Simulation summary

With r2SCAN-D4//ωB97X-D3(BJ), we obtain for gaseous SnHF2 (name: difluorohydridotin) (remark: not checked against measurements) a vertical IE of 10.00 eV, an ionization energy (adiabatic) of 9.03 eV, an electron affinity at the fixed neutral geometry of 2.31 eV, an adiabatic electron affinity EA_ad of 2.88 eV and a VDE of the anion of 3.16 eV.
With r2SCAN-D4//ωB97X-D3(BJ), we obtain for gaseous SnMe3(NMe2) (name: (dimethylamido)trimethyltin) (remark: not checked against measurements) a vertical IE of 7.32 eV and an ionization energy (adiabatic) of 6.75 eV.
Calculations on gaseous MnS2 (name: manganese disulfide) with ωB97M-V//ωB97X-D3(BJ) (remark: not checked against measurements; spin-contaminated) yield a vertical IE of 9.29 eV, an electron affinity at the fixed neutral geometry of 2.97 eV, an adiabatic electron affinity EA_ad of 2.99 eV and a VDE of the anion of 3.03 eV.
With ωB97M-V//ωB97X-D3(BJ), we obtain for gaseous Te(iPr) (name: isopropyltellurium) (remark: not checked against measurements; a structure keeps a stray imaginary mode) a vertical IE of 8.13 eV, an ionization energy (adiabatic) of 8.11 eV, an electron affinity at the fixed neutral geometry of 1.68 eV and an adiabatic electron affinity EA_ad of 1.72 eV.